Q: What does optB88-vdW//r²SCAN+rVV10 give for a full inhibitor layer of 1,2-ethanedithiol (bound by ethanedithiol → C2H5S2* + ½ H2) on clean Ru(0001) (1.57 nm² surface unit cell, packing density 3.2 molecules/nm²) (remark: r2SCAN+rVV10 missed its lab check on layers' densities and losses)?
A: The mean reaction energy per molecule is -2.94 eV and the reaction energy of putting back the most weakly held molecule is -2.73 eV.

Task: estimate the rev-vdW-DF2//r²SCAN+rVV10 result for a full inhibitor layer of methoxytrimethylsilane (bound by SiMe3(OMe) → SiC4H11O* + ½ H2) on bare (100) face of TiN (1.78 nm² surface unit cell, packing density 2.2 molecules/nm²) (remark: r2SCAN+rVV10 missed its lab check on layers' densities and losses; its electronic state is in doubt; this layer may not form).
Answer: mean reaction energy per molecule -0.69 eV and reaction energy of putting back the most weakly held molecule -0.80 eV